DFT (r2SCAN) run on Si_2Ge≡Ge• dangling bond with added F, near the SiO₂/relaxed Si₀.₇₅Ge₀.₂₅(001) interface, 0.9 Å into the Si0.75Ge0.25 from interface 1 (remark: one site in one model; the site was built around H, so may be tight; a lower structure may be missing; not checked against measurements) finished: fluorine binding energy relative to the interstitial 7.1 Å inside Si₀.₇₅Ge₀.₂₅, with the Fermi level at the valence band maximum of Si₀.₇₅Ge₀.₂₅ (positive if bound) = 1.92 eV, binding energy (positive if bound) relative to interstitial F 7.1 Å into the Si₀.₇₅Ge₀.₂₅, Fermi level at mid-gap of Si₀.₇₅Ge₀.₂₅ = 2.17 eV, F trapping energy relative to the F interstitial 7.1 Å into Si₀.₇₅Ge₀.₂₅ (positive = bound), EF = EC of Si₀.₇₅Ge₀.₂₅ = 1.66 eV